First-principles data

compound, symmetry, system, theory, adsorption energy ΔE_H calculated with HSE06+D4 [eV]
MgGeP2, I-42d, (110) surface, the study of adsorption in HSE06+D4 (starting from r2SCAN+rVV10's structures), -0.27